First-principles data

cobalt monosilicide [P2$_{1}$3], He$_{\mathrm{i}}$, alternative low-energy configuration, He coordinated to 1 Co and 3 Si, 1.51 Å from the closest Co site of the defect-free lattice by r2SCAN+rVV10 on rescaled r2SCAN geometries (remark: not checked against measurements) => E − E$_{ref}$ (no ZPE, ref. = most stable site in r2SCAN, with He adjacent to 2 Co + 1 Si) 0.16 eV
RuSi [Pm-3m], interstitial Br, another low site, Br takes a site of Si and pushes that atom out, Br next to 8 Ru and 7 Si, host Si displaced off the lattice sites, 0.13 Å from the nearest ideal Si site by RPBE on rescaled r2SCAN geometries (remark: not checked against measurements; the small cell strains the interstitial, raising its energy) => E − E$_{min}$, E$_{min}$ being r2SCAN's most stable Br site (2 Si and 4 Ru neighbours, host Si off its ideal sites), without zero-point correction -0.05 eV